DFT results

According to r2SCAN, an O atom (bonded to 1 In, 1 Ga and 1 Zn; 2.97 Å from the defect) at interstitial H (charge -1; as a hydroxyl; nearest metals Zn at 2.5 Å, Zn at 2.5 Å, Ga at 2.7 Å, In at 2.9 Å and Ga at 3.0 Å) in a-InGaZnO<sub>4</sub> (remark: not checked against measurements; a learned potential made the glass; it may ionize in a larger cell; metals trap two of the electrons, and in HSE06 such forms are almost never as stable as charge +1; without the cell's charged background, about 0.2 eV higher per unit of positive charge; with the core hole its sign may differ) has an O 1s XPS binding energy shift (initial-state approximation) referenced to the mean of all O sites in the defect-free film of -0.67 eV and a ΔE<sub>B</sub>(O 1s, initial state) with respect to the same site in the defect-free cell of -0.24 eV.